We ran DFT-HSE06 on the (100) surface of C4H4BrCsN2O3 (space group P21/c) (ending in H over H and O, from the bulk band edges) and found that its ionization potential (IP) is 6.33 eV.
When the (010) surface of monoclinic GaAlS3 (space group Cc) (GaS (out of GaAlS3) termination above AlS2 (out of GaAlS3) and GaAlS3, from the bulk band edges) is calculated with DFT-HSE06, the ionization potential (IP) is 6.58 eV.
When the (010) surface of KH2PO2 (space group C2/c) (ending in 2 H over K, from the bulk band edges) is calculated with DFT-r2SCAN, the ionization potential (IP) is 6.01 eV.
When the (001) surface of tetragonal Mg2CdZn2Te5 (space group I-4m2) (half a plane of Zn termination above Te and Mg, from the bulk band edges) is calculated with r²SCAN+rVV10, the ionization potential (IP) is 5.55 eV.
We ran DFT-HSE06 on the (20-1) surface of monoclinic Sn2TeSe3 (space group Pm) (Se termination above Sn and Te, from the bulk band edges) and found that its ionization potential (IP) is 5.50 eV.
When the (110) surface of orthorhombic Al2GeO5 (space group Cmcm) (2 O termination above O, from the bulk band edges) is calculated with DFT-HSE06, the ionization potential (IP) is 8.36 eV.
We ran DFT-r2SCAN on the (10-1) surface of monoclinic Na2Pr4O2Cl9 (space group P21/m) (2 Cl termination above Cl, from the bulk band edges) (remark: 4f levels left out) and found that its ionization potential (IP) is 3.34 eV.
When the (001) surface of orthorhombic potassium difluorophosphate (space group Pnma) (2 F termination above K, from the bulk band edges) is calculated with DFT-r2SCAN, the ionization potential (IP) is 7.51 eV.
We ran DFT-r2SCAN on the (100) surface of MgAlON (space group Pca21) (ending in MgAlN over O, from the bulk band edges) and found that its ionization potential (IP) is 5.44 eV.
We ran DFT-HSE06 on the (11-20) surface of rhombohedral Cu3TaTe3Se (space group R3m) (Te termination above half a plane of Cu and CuTaTeSe, from the bulk band edges) and found that its ionization potential (IP) is 4.73 eV.
We ran r²SCAN+rVV10 on the (100) surface of tetragonal MgCdTe2 (space group P-4m2) (half a plane of CdTe termination above MgTe, from the bulk band edges) and found that its ionization potential (IP) is 5.92 eV.
When the (001) surface of orthorhombic strontium digermanide (space group Pnma) (Sr termination above 2 Ge, from the bulk band edges) is calculated with DFT-HSE06, the ionization potential (IP) is 3.19 eV.
When the (100) surface of tetragonal Ta9NbO25 (space group I-4) (half a plane of O termination above TaO, from the bulk band edges) is calculated with DFT-HSE06, the ionization potential (IP) is 8.47 eV.
We ran DFT-HSE06 on the (001) surface of monoclinic dicalcium aluminosilicate (space group P21) (O termination above CaSiO, from the bulk band edges) and found that its ionization potential (IP) is 8.78 eV.
We ran DFT-HSE06 on the (001) surface of tetragonal gallium(II) oxide (space group P41212) (Ga termination above O, from the bulk band edges) and found that its ionization potential (IP) is 6.45 eV.
We ran DFT-r2SCAN on the (10-12) surface of trigonal NiIrF6 (space group P-31c) (2 F termination above 2 F, from the bulk band edges) and found that its ionization potential (IP) is 7.39 eV.
When the (110) surface of tetragonal La3Si6N11 (space group P4bm) (half a plane of La termination above 2 N, from the bulk band edges) is calculated with DFT-r2SCAN, the ionization potential (IP) is 3.46 eV.
We ran r²SCAN+U on the (001) surface of hulsite (Fe3O2(BO3)) (O termination above 2 Fe, from the bulk band edges) and found that its ionization potential (IP) is 4.47 eV.
We ran DFT-HSE06 on the (100) surface of tetragonal MgHg2Cd2Te5 (space group I-4m2) (MgHg2Cd2Te5 termination above MgHg2Cd2Te5, from the bulk band edges) and found that its ionization potential (IP) is 5.56 eV.
We ran DFT-HSE06 on the (111) surface of monoclinic Ba2SrSnSe4 (space group P2/m) (Ba2SrSnSe4 termination above Ba2SrSnSe4, from the bulk band edges) and found that its ionization potential (IP) is 4.28 eV.
When the (100) surface of monoclinic TiSi2O6 (space group C2/c) (O termination above Ti, from the bulk band edges) is calculated with DFT-HSE06, the ionization potential (IP) is 9.22 eV.
When the (110) surface of cubic antiperovskite Ca3AsN (half a plane of Ca termination above CaAsN, from the bulk band edges) is calculated with DFT-HSE06 (remark: The ionisation energy lies outside the usual range, so it may be wrong), the ionization potential (IP) is 1.90 eV.
We ran r²SCAN+rVV10 on the (001) surface of orthorhombic La2OSe2 (space group Pnma) (Se termination above La, La, O, Se and Se, from the bulk band edges) and found that its ionization potential (IP) is 6.02 eV.
We ran r²SCAN+rVV10 on the (110) surface of Hg2CdS3 (space group Cmc21) (ending in HgCdS2 over HgCdS2, from the bulk band edges) and found that its ionization potential (IP) is 5.77 eV.